Formula; Functional; Remark; Result
isolated Os adatom on the clean, Ti-terminated TiN(111) surface; RPBE; "the same calculation in r2SCAN+rVV10 missed its lab check on barriers; the program warned about an electronic state; the slab's magnetism may be an artefact"; lowest hopping diffusion barrier 0.315 eV
single indium atom on the (100) face of palladium; r2SCAN+rVV10; "this method missed its lab check on barriers; the slab's magnetism may be an artefact"; "lowest hopping diffusion barrier 0.643 eV; exchange diffusion barrier with a surface atom 0.917 eV"
a single Si adatom on Mg(0001); r2SCAN+rVV10; this method missed its lab check on barriers; "lowest hopping diffusion barrier 0.126 eV; exchange diffusion barrier with a surface atom 0.311 eV"
W adatom on pseudomorphic 2 ML Zn/Cu(100); DFT (PBEsol); "not checked against measurements; the search for paths was incomplete; a lower site may have been missed; the adatom is metastable, as it's lower once it enters or rearranges the surface; it may sink or react before it hops; a saddle lies slightly off the traced path; the adatom is partly embedded, or the surface buckles under it; probably depends on the cell's size; functionals disagree on its spin; the added element's arrangement is assumed"; "lowest hopping diffusion barrier 0.509 eV; exchange diffusion barrier with a surface atom 0.005 eV"
In/NiAl(110) (single adatom, bare surface); RPBE; the same calculation in r2SCAN+rVV10 missed its lab check on barriers; "lowest hopping diffusion barrier 0.010 eV; surface migration energy by the hopping mechanism, second easiest direction 0.266 eV"
single zinc atom on the (110) face of rhodium; r2SCAN+rVV10; "this method missed its lab check on barriers; the slab's magnetism may be an artefact"; "lowest hopping diffusion barrier 0.317 eV; surface migration energy by the hopping mechanism, second easiest direction 1.123 eV; exchange diffusion barrier with a surface atom 0.719 eV"
single titanium atom on the (100) face of iron; RPBE; "the same calculation in r2SCAN+rVV10 missed its lab check on barriers; a lower route may have been missed; functionals disagree on its spin"; "lowest hopping diffusion barrier 0.380 eV; exchange diffusion barrier with a surface atom 0.860 eV"
one Fe atom adsorbed on Si(111) with each topmost Si atom capped by a single Cl; rev-vdW-DF2; "the same calculation in r2SCAN+rVV10 missed its lab check on barriers; the adatom is metastable, as it's lower once it enters or rearranges the surface; it may sink or react before it hops"; lowest hopping diffusion barrier 0.741 eV
single B adatom on bare CoSi2(111), ending in a Si-Co-Si trilayer; r2SCAN+rVV10; "this method missed its lab check on barriers; it lies within the top layers, so is no ordinary adatom"; lowest hopping diffusion barrier 1.198 eV
a single Ru adatom on Ag(111) under 1.5% of biaxial compression; r2SCAN+rVV10; not checked against measurements; lowest hopping diffusion barrier 0.032 eV
isolated Na adatom on single-layer MoTe2; HSE06//r2SCAN+rVV10; the same calculation in r2SCAN+rVV10 missed its lab check on barriers; lowest hopping diffusion barrier 0.050 eV
single manganese adatom on gold (111) subjected to 1.5% in-plane biaxial compression; r2SCAN+rVV10; not checked against measurements; "lowest hopping diffusion barrier 0.072 eV; exchange diffusion barrier with a surface atom 0.639 eV"